Q: What does r²SCAN molecular dynamics give for the gallium recoil atom in GaN (No. 186) (wurtzite phase, primary knock-on atom with 4 N nearest neighbors, 192-atom simulation cell, T = 0 K, initial velocity along [-0.73 1 -0.27 -0.28], 43° from the vector to a nearest neighbor, aimed 1.0 Å wide of the N atom 3.6 Å ahead) (remark: not checked against measurements; the damage is inferred, as a replacement chain ran right across the periodic cell)?
A: The displacement threshold T_d for residual damage of any type is 59.0 eV and the threshold displacement energy for Frenkel pair formation (not necessarily involving the struck atom) is 59.0 eV.

Q: What does r²SCAN molecular dynamics give for a recoiling N atom in BN (hexagonal BN structure, bonded to 3 B, 192-atom cell at 0 K, at r2SCAN+rVV10's lattice, kicked about 3° off [11-20], 33° from pointing at a bonded neighbour, on a line that passes 0.1 Å from the N atom 2.5 Å ahead) (remark: not checked against measurements)?
A: The displacement threshold T_d for residual damage of any type is 31.1 eV and the threshold displacement energy for Frenkel pair formation (not necessarily involving the struck atom) is 31.1 eV.

Task: estimate the r²SCAN molecular dynamics result for the aluminum recoil atom in AlF₃ (α-AlF₃, 6 F neighbours, 176-atom supercell at 0 K, PKA direction [1 -0.14 -0.86 -0.18], 22° from the closest bond direction, impact parameter 0.5 Å with the F atom 4.1 Å ahead) (remark: not checked against measurements).
Answer: displacement threshold T_d for residual damage of any type 53.8 eV and threshold displacement energy for Frenkel pair formation (not necessarily involving the struck atom) 53.8 eV